{"formula": "Na₂H₆SnS₆", "case": "two-dimensional crystal", "xc": "PBEsol+D3(BJ)", "remark": "doubtful", "hole effective mass (harmonic mean over directions) [m₀]": 2.401}
{"formula": "monoclinic Y₂HfZrO₇", "sg": "Cm, monoclinic", "case": "same cell size and shape as Y₂HfTiO₇", "xc": "r²SCAN", "remark": "doubtful", "hole effective mass (harmonic mean over directions) [m₀]": 3.375}
{"formula": "tetragonal LaYSc₂O₆", "sg": "P4/mmm, tetragonal", "xc": "r2SCAN+rVV10", "remark": "doubtful", "hole effective mass (harmonic mean over directions) [m₀]": 0.734}
{"formula": "monoclinic Al₄P₃As", "sg": "Cm, monoclinic", "xc": "PBEsol+D3", "hole effective mass (harmonic mean over directions) [m₀]": 0.315}